Task: estimate the r2SCAN result for the Pd5 Se1 Y1(001) surface (P4/mmm).
Answer: adsorption energy of H by r2SCAN -0.57 eV, adsorption energy of CO by r2SCAN -1.253 eV and adsorption energy of H less that of CO by r2SCAN 0.68 eV

Task: estimate the r2SCAN result for the Ge2 Nb3(201) surface (P4/mbm) (slab: large).
Answer: adsorption energy of H by r2SCAN -1.09 eV

Task: estimate the r2SCAN result for the Al1 Hf2 Os3(0001) surface (R-3m).
Answer: adsorption energy of H by r2SCAN -0.65 eV, adsorption energy of S by r2SCAN -2.43 eV and adsorption energy of H less that of S by r2SCAN 1.78 eV

Task: estimate the r2SCAN result for the Ga1 Y1(010) surface (Cmcm).
Answer: adsorption energy of H by r2SCAN -0.20 eV, adsorption energy of N by r2SCAN -1.42 eV and adsorption energy of H less that of N by r2SCAN 1.21 eV

Task: estimate the r2SCAN result for Au1 Hf2 Pd2 (Cmcm).
Answer: adsorption energy of H by r2SCAN -1.09 eV, adsorption energy of N by r2SCAN -1.96 eV and adsorption energy of H less that of N by r2SCAN 0.869 eV

Q: What does r2SCAN give for the As2 Mn1 Mo1(011) surface (Pmn21)?
A: The adsorption energy of H by r2SCAN is -0.87 eV, the adsorption energy of OH by r2SCAN is -1.293 eV and the adsorption energy of H less that of OH by r2SCAN is 0.43 eV.

Q: What does r2SCAN give for the Co1 Mg4 Sc2(001) surface (I4/mmm) (slab: large)?
A: The adsorption energy of H by r2SCAN is -0.01 eV, the adsorption energy of CH3 by r2SCAN is 0.69 eV and the adsorption energy of H less that of CH3 by r2SCAN is -0.70 eV.

Q: What does r2SCAN give for the Mo5 Ta6 Ti1(010) surface (Cmmm)?
A: The adsorption energy of H by r2SCAN is -1.12 eV.